Formula, Space group, Functional, Lattice energy [kJ mol⁻¹]
Hg3Ga2Br8, P-1, r2SCAN+rVV10, 273.1